According to r2SCAN+D3(BJ), the zirconium vanadium arsenide ZrVAs₂ [P6₃mc] (remark: not the ground state) has a calculated band gap of 0.00 eV. At the PBEsol+SOC level, the yttrium vanadium copper telluride YVCu₂Te₄ [P2/m] shows a calculated band gap of 0.00 eV. At the mBEEF level, SrPbCd2O2S2 [P3m1] (on the lattice of SrPbZn2O2S2) shows a calculated band gap of 2.30 eV. At the HSE06 level, La3FeBi [R3m] shows a calculated band gap of 0.00 eV.